formula, symmetry, case, theory, density of states within about 0.2 eV of the Fermi level [states/eV per atom], spin polarisation near the Fermi level [%], largest spin moment on one atom [μB]
MnFePd₆, #123, at the lattice parameters of MnFeNi₆, PBEsol, 0.727, -2.84, 3.223